First-principles data

Al2Ru3La5 (I213), neutral lanthanum monovacancy (16-fold site), periodic cell with 40 atoms by DFT (r2SCAN) -> maximum host-atom displacement Δr_max 0.193 Å
Sn2Ge3Si3 (Amm2), neutral hydrogen in an interstitial position, periodic cell with 32 atoms by DFT (r2SCAN) -> maximum host-atom displacement Δr_max 0.502 Å
Y3InO (P63/mmc), neutral H interstitial, 30-atom cell by DFT (r2SCAN) -> maximum host-atom displacement Δr_max 0.107 Å
Cu6MoO8 (Pm-3), neutral He interstitial, 30-atom cell by DFT (r2SCAN) -> maximum host-atom displacement Δr_max 0.012 Å
Ca2RuRh3Si4 (P-4m2), neutral Rh interstitial, 30-atom cell by DFT (r2SCAN) -> maximum host-atom displacement Δr_max 0.429 Å
AlSi2O6 (C222), neutral hydrogen in an interstitial position, periodic cell with 36 atoms by DFT (r2SCAN) -> maximum host-atom displacement Δr_max 0.357 Å
wurtzite CdTe, neutral hydrogen in an interstitial position, periodic cell with 36 atoms by DFT (r2SCAN) -> maximum host-atom displacement Δr_max 0.569 Å
LuF3 (Pm-3m), neutral copper in an interstitial position, periodic cell with 32 atoms by hybrid DFT (HSE06) -> maximum host-atom displacement Δr_max 0.050 Å